vacuum-separated ZrO2 (110) slab containing 6 cation planes and constructed from the tetragonal structure (space group P42/nmc), indexed on a 3.6 × 3.6 × 5.2 Å cell, with 1 × (O replaced by 2 Cl) on each face per 26 Å² cell; one-shot HSE06 on r²SCAN+rVV10 orbitals and geometries (remark: not checked against measurements; it may have no barrier to the lower form; only metastable; the k-mesh can miss a band edge); IP (surface with the higher vacuum level): 8.39 eV; IP (surface with the lower vacuum level): 8.36 eV; electron affinity referenced to the higher of the slab's two vacuum levels: 3.98 eV; lower-vacuum-level-side electron affinity: 3.95 eV; theoretical energy gap (counting any surface states): 4.41 eV
unsupported 6-cation-layer slab model of the rutile (P42/mnm) GeO2 (001) surface, bare; one-shot HSE06 on r²SCAN+rVV10 orbitals and geometries (remark: not checked against measurements; the k-mesh can miss a band edge); mean ionization potential (IP) of the top and bottom surfaces: 8.25 eV; mean electron affinity of the two faces: 5.71 eV; theoretical energy gap (counting any surface states): 2.54 eV